First-principles data

## Co<sub>9</sub>Ta<sub>2</sub>Ti in P-3m1
r²SCAN results
highest magnetic moment on any atom: 1.27 μ_B
magnetic polarization J: 0.54 T
absolute DOS spin polarization at E<sub>F</sub>: 92 %

## FeTa2Te6 in P-1
r²SCAN+rVV10 results
highest magnetic moment on any atom: 2.74 μ_B
magnetic polarization J: 0.00 T
absolute DOS spin polarization at E<sub>F</sub>: 0.00 %
ferromagnetic stabilization energy relative to the lowest competing magnetic order: -58 meV per magnetic atom

## NaBaTaReO6 in P63mc
HSE results
highest magnetic moment on any atom: 1.18 μ_B
magnetic polarization J: 0.00 T

## GaMn<sub>2</sub>Si in P4mm
r²SCAN results
highest magnetic moment on any atom: 3.71 μ_B
magnetic polarization J: 0.00 T
absolute DOS spin polarization at E<sub>F</sub>: 0.00 %
ferromagnetic stabilization energy relative to the lowest competing magnetic order: -15 meV per magnetic atom

## Cr<sub>3</sub>NiO<sub>6</sub> in I4<sub>1</sub>/amd
r²SCAN+U results
remark: the magnetic order is undecided
highest magnetic moment on any atom: 2.31 μ_B
magnetic polarization J: 0.65 T
absolute DOS spin polarization at E<sub>F</sub>: 100 %
ferromagnetic stabilization energy relative to the lowest competing magnetic order: -34 meV per magnetic atom

## Mo3TcO11 in Cm
r²SCAN+U results
highest magnetic moment on any atom: 1.32 μ_B
magnetic polarization J: 0.00 T
ferromagnetic stabilization energy relative to the lowest competing magnetic order: -169 meV per magnetic atom

## La<sub>6</sub>NbNi in Pmma
r²SCAN results
remark: the magnetic order is undecided
highest magnetic moment on any atom: 0.12 μ_B
magnetic polarization J: 0.03 T
absolute DOS spin polarization at E<sub>F</sub>: 6 %

## AlCoFe<sub>15</sub>Lu<sub>10</sub>Mo<sub>3</sub> in R3m
r²SCAN results
highest magnetic moment on any atom: 2.58 μ_B
magnetic polarization J: 0.18 T
absolute DOS spin polarization at E<sub>F</sub>: 8 %
ferromagnetic stabilization energy relative to the lowest competing magnetic order: -83 meV per magnetic atom

## Co<sub>2</sub>GaS<sub>6</sub>Ta in R3m
r²SCAN+rVV10 results
remark: the magnetic order is undecided
highest magnetic moment on any atom: 1.90 μ_B
magnetic polarization J: 0.06 T
absolute DOS spin polarization at E<sub>F</sub>: 61 %
ferromagnetic stabilization energy relative to the lowest competing magnetic order: 0.0 meV per magnetic atom

## CrGdNiSi<sub>4</sub>Sm in Pmmn
r²SCAN results
remark: 4f moments left out
highest magnetic moment on any atom: 7.09 μ_B
magnetic polarization J: 0.00 T
absolute DOS spin polarization at E<sub>F</sub>: 0.00 %
ferromagnetic stabilization energy relative to the lowest competing magnetic order: -140 meV per magnetic atom

## SrIn2RuO6 in P63
r²SCAN results
remark: the magnetic order is undecided
highest magnetic moment on any atom: 1.17 μ_B
magnetic polarization J: 0.18 T
ferromagnetic stabilization energy relative to the lowest competing magnetic order: 0.0 meV per magnetic atom

## Fe<sub>5</sub>P<sub>3</sub>W in Amm2
r²SCAN results
highest magnetic moment on any atom: 2.90 μ_B
magnetic polarization J: 1.31 T
absolute DOS spin polarization at E<sub>F</sub>: 46 %
ferromagnetic stabilization energy relative to the lowest competing magnetic order: 25 meV per magnetic atom

## La3Y2Si5 in C2/m
r²SCAN results
remark: the magnetic order is undecided
highest magnetic moment on any atom: 0.08 μ_B
magnetic polarization J: 0.03 T
absolute DOS spin polarization at E<sub>F</sub>: 4 %

## AlInNi<sub>2</sub>O<sub>5</sub> in C2/m
r²SCAN+U results
highest magnetic moment on any atom: 1.74 μ_B
magnetic polarization J: 0.00 T
ferromagnetic stabilization energy relative to the lowest competing magnetic order: -55 meV per magnetic atom

## Mn5Si3-type pentavanadium trisilicide
r²SCAN results
remark: the magnetic order is undecided
highest magnetic moment on any atom: 0.73 μ_B
magnetic polarization J: 0.21 T
absolute DOS spin polarization at E<sub>F</sub>: 3 %

## Cu<sub>3</sub>Mo<sub>2</sub>O<sub>10</sub> in P2<sub>1</sub>/c
r²SCAN+U results
remark: the magnetic order is undecided
highest magnetic moment on any atom: 0.42 μ_B
magnetic polarization J: 0.06 T
ferromagnetic stabilization energy relative to the lowest competing magnetic order: 0.0 meV per magnetic atom